Computed values

monoclinic SrZn₃O₄ (space group P2/c) by r²SCAN+rVV10 -> volumetric mass density 5.36 g/cm^3, cohesive energy (E_coh) 4.23 eV/atom
hexagonal dimolybdenum nitride (Mo₂N) (space group P6₃/mmc) by r²SCAN -> volumetric mass density 9.51 g/cm^3, formation energy with respect to competing phases 42 meV/atom, cohesive energy (E_coh) 5.67 eV/atom, Fermi-level density of states 0.81 per eV per atom [expt.: Mo2N (fcc, Fm-3m): density = 9.46 g/cm³]
VO[BO2F(OH)] (space group P212121) by r²SCAN+U+rVV10 -> volumetric mass density 3.23 g/cm^3
cubic Ti₆Ta₂Co₁₇Al₆Si (space group Fm-3m) by r²SCAN -> volumetric mass density 7.77 g/cm^3, formation energy with respect to competing phases 17 meV/atom, cohesive energy (E_coh) 5.23 eV/atom, Fermi-level density of states 0.31 per eV per atom
trigonal La₇C₅₄ (space group P-31m) by r²SCAN+rVV10 -> volumetric mass density 3.94 g/cm^3, formation energy with respect to competing phases 24 meV/atom, cohesive energy (E_coh) 7.42 eV/atom, Fermi-level density of states 0.19 per eV per atom
MnSc2O4 (space group Fd-3m) by r²SCAN+U+rVV10 -> volumetric mass density 4.04 g/cm^3
NaCu6Ta8O24 (space group Pm-3) by r²SCAN -> volumetric mass density 8.51 g/cm^3, formation energy with respect to competing phases 48 meV/atom, cohesive energy (E_coh) 6.41 eV/atom
LiRuAl2 (space group P4/mmm) by GGA-PBEsol -> volumetric mass density 4.86 g/cm^3, formation energy with respect to competing phases 41 meV/atom, Fermi-level density of states 0.25 per eV per atom
hexagonal Mn₅Si₃B (space group P-62m) by r²SCAN -> volumetric mass density 5.98 g/cm^3, formation energy with respect to competing phases 30 meV/atom, cohesive energy (E_coh) 4.38 eV/atom, Fermi-level density of states 0.30 per eV per atom
orthorhombic Zr₂ON₂ (space group Pnma) by GGA-PBEsol -> volumetric mass density 6.80 g/cm^3, formation energy with respect to competing phases 50 meV/atom, Fermi-level density of states 0.03 per eV per atom
wolframite InTaO4 (space group P2/c) by r²SCAN -> volumetric mass density 8.23 g/cm^3, formation energy with respect to competing phases -58 meV/atom, cohesive energy (E_coh) 6.25 eV/atom
trigonal Zn₄Ta₂O₉ (space group P-3c1) by r²SCAN -> volumetric mass density 7.77 g/cm^3, formation energy with respect to competing phases 31 meV/atom, cohesive energy (E_coh) 5.46 eV/atom
RbSc4S6 (space group P21/m) by r²SCAN -> volumetric mass density 2.87 g/cm^3, cohesive energy (E_coh) 5.28 eV/atom, Fermi-level density of states 0.286 per eV per atom
hexagonal Ti₅CuSb₃ (space group P6₃/mcm) by r²SCAN -> volumetric mass density 7.05 g/cm^3, formation energy with respect to competing phases -33 meV/atom, cohesive energy (E_coh) 4.43 eV/atom, Fermi-level density of states 0.53 per eV per atom
full-Heusler LiIrGa₂ by r²SCAN+rVV10 -> volumetric mass density 10.37 g/cm^3, formation energy with respect to competing phases -13 meV/atom, cohesive energy (E_coh) 4.35 eV/atom, Fermi-level density of states 0.35 per eV per atom
orthorhombic ZrFeCo (space group Imma) by r²SCAN -> volumetric mass density 7.89 g/cm^3, formation energy with respect to competing phases 47 meV/atom, cohesive energy (E_coh) 5.24 eV/atom, Fermi-level density of states 0.73 per eV per atom
orthorhombic Cs₂LiPO₄ (space group Pnma) by r²SCAN -> volumetric mass density 4.23 g/cm^3, formation energy with respect to competing phases -16 meV/atom, cohesive energy (E_coh) 4.66 eV/atom
monoclinic (CPSF₆)(C₂PF₆)(C₂SF₆)₁₄ (space group Pm) by r²SCAN+rVV10 -> volumetric mass density 2.43 g/cm^3, formation energy with respect to competing phases 570 meV/atom, cohesive energy (E_coh) 3.81 eV/atom
monoclinic calcium pyroarsenate (Ca₂As₂O₇) (space group P2₁) by r²SCAN -> volumetric mass density 3.62 g/cm^3, formation energy with respect to competing phases 12 meV/atom, cohesive energy (E_coh) 4.97 eV/atom
CoPt8 (space group Immm) by r²SCAN -> volumetric mass density 19.96 g/cm^3, formation energy with respect to competing phases 10 meV/atom, cohesive energy (E_coh) 5.64 eV/atom, Fermi-level density of states 1.08 per eV per atom
tetragonal Ba₂GeN₂ (space group P4₂/mbc) by r²SCAN -> volumetric mass density 5.63 g/cm^3, formation energy with respect to competing phases 33 meV/atom, cohesive energy (E_coh) 4.21 eV/atom
orthorhombic Ba₃O₂Te (space group Cmcm) by r²SCAN+rVV10 -> volumetric mass density 5.36 g/cm^3, formation energy with respect to competing phases 52 meV/atom, cohesive energy (E_coh) 5.03 eV/atom
tetragonal Zr₂CN (space group P4/mmm) by r²SCAN -> volumetric mass density 6.89 g/cm^3, formation energy with respect to competing phases 9 meV/atom, cohesive energy (E_coh) 7.47 eV/atom, Fermi-level density of states 0.24 per eV per atom
FeGeO3 (space group C2/m) by r²SCAN -> volumetric mass density 5.22 g/cm^3, formation energy with respect to competing phases 94 meV/atom, cohesive energy (E_coh) 4.99 eV/atom